Computed values

compound	symmetry	case	functional	E_ZPL (hole capture, initial charge -1) [eV]	dFC (hole capture, initial charge state -1) [eV]	mean phonon energy ħω for hole capture at q = -1 [meV]	classical NMP hole-capture barrier (initial charge state -1) [eV]	photoluminescence peak energy for radiative recombination of a valence-band hole with the defect in charge state -1 [eV]	full width at half maximum of the emission band at 300 K for hole capture at charge -1 [eV]
Ag2BeSnS4	I-4	Sn on Ag's site, site 2c at 0 0.5 0.25	r2SCAN with HSE06 band edges	1.61	0.62	17	0.40	1.00	0.43